Computed values

1. orthorhombic Au1 Se1 Y2 [Cmcm], neutral Se vacancy, Se-rich: r2SCAN E_form 4.69 eV
2. Ca19In8N7 [Fm-3m]: r2SCAN ΔEf -0.84 eV/atom
3. hexagonal C1 Ga1 Zr2 [P63/mmc], As at infinite dilution: r2SCAN enthalpy of solution of As substituting for C -0.22 eV, heat of solution of arsenic on the carbon sublattice at the solubility limit 1.85 eV, relaxation volume of As on the C site 14.2 Å^3
4. triclinic Al8 Ga7 Ni1 Sb16 [P1]: PBEsol modulus of elasticity in shear 19 GPa, modulus of elasticity in tension 50 GPa
5. tetragonal Ba4 O12 Ti1 Zr3 [P4/mmm]: HSE06 (on a learned potential's structures, which DFT didn't relax again where its forces were small, with any size correction from that potential's own relaxations, and in HSE06's lattice) (remark: here with no correction for the supercell's size) O vacancy migration barrier along the lowest-energy path (HSE06) 0.54 eV
6. B1 niobium carbide, (100) slab: BEEF-vdW, on RPBE's structures E_ads(H) from BEEF-vdW 0.43 eV, OH adsorption energy (BEEF-vdW) -0.54 eV, BEEF-vdW adsorption energy of H relative to that of OH 0.97 eV
7. ZrSnO3 [I4/m]: r2SCAN magnetic moment 0.00 Bohr magnetons per atom
8. orthorhombic Cd4 Se1 Te3 [Pmm2], As-on-Te substitution: r2SCAN+rVV10, against HSE06's band edges trap depth of the deepest defect level, relative to the nearest band edge 0.40 eV, arsenic acceptor ionization energy 0.40 eV